First-principles data

compound, symmetry, method, result
LaCuOS (lanthanum copper oxysulfide), P4/nmm, DFT-r2SCAN, magnetization M 0.00 μB per atom
Mo1 Os2, C2/m, DFT-r2SCAN, density 18.13 g/cm^3; decomposition energy (negative if stable) 42 meV atom⁻¹; crystal binding energy relative to isolated atoms 7.29 eV per atom; N(EF) 0.64 per eV per atom